DFT results

Calculations on Pd4LaSb2 (P4_2/mnm) with r2SCAN, with independent particles yield a film extinction coefficient at 365 nm of 2.10 and a film RI at 365 nm of 2.11.
With G₀W₀@r2SCAN, we obtain for Zn5SeS4 (I-4) a G0W0 Fermi surface complexity factor for electrons of 1, a smallest principal electron effective mass (G₀W₀) of 0.19 m_e, a largest principal electron effective mass (G₀W₀) of 0.19 m_e, an assured Fermi surface complexity factor for electrons from G0W0 of 1 and an assured conduction-band density of states effective mass in the G0W0 approximation of 0.18 m_e.
Calculations on Lu4Ba3O9 (R3) (wavelength: 355, thickness: 2000, diameter: 50, bias: 3, gap: HSE06, bands: hse06) with AMSET (on HSE06's bands) yield a μn (photodiode) of 24.2 cm²/(V s) and a hole mobility in the photodiode of 2.5 cm²/(V s).
With r²SCAN, we obtain for Cu3Ca2SbO6 (R-3c) a ρ of 4.76 g/cm³, a formation energy with respect to competing phases of 0 meV per atom and an E_coh of 4.77 eV atom⁻¹.
With r2SCAN, from the optical spectrum, we obtain for Re2Sc5C7 (Cmmm) a ħω_p (Drude) of 2.97 eV.
Calculations on V3Ta2Si (P6_3/mmc) with isotropic Eliashberg theory in r2SCAN yield a Tc (iso. Eliashberg, r2SCAN) of 8.1 K.
Calculations on the (10-17) facet of Sn2Al2SrLi2 (R-3m) with r²SCAN yield a work function of 3.99 eV.
Calculations on Al2ZrGe (I4/mmm) with r2SCAN+rVV10 yield a total magnetic moment per atom of 0.00 μB/atom.
With GGA-PBEsol, we obtain for IrMg4Ca (Pmma) (wavelength: 633, thickness: 10) a lowest principal plasma energy of 2.82 eV, a ratio of the second-largest to the largest principal plasma energy of 0.96, a reflectivity at 633 nm of 65 %, a −ε1/ε2 at 633 nm of 0.86, a CIE 1976 lightness (L*) of 80 and a redness (a*) of 5.
Calculations on AlCd2AgTe4 (I-42m) with perturbation theory (r2SCAN) yield an ε∞ (AMSET input) of 7.5.
Calculations on Rb3Se2S (P-62m) with G₀W₀@r2SCAN yield a fast impact-ionisation onset E_onset (electrons, G0W0) of 9.22 eV, a one-shot GW band gap adopted for the impact-ionization rate calculation of 3.25 eV, an onset of fast hole impact ionization (II) in one-shot GW of 9.9 eV and a G0W0 quasiparticle lifetime of electrons 15 eV above the conduction band minimum of 1.08 fs.
Calculations on Bi3Ca (Pm-3m) with r2SCAN+rVV10 yield a total magnetic moment per atom of 0.00 μB/atom.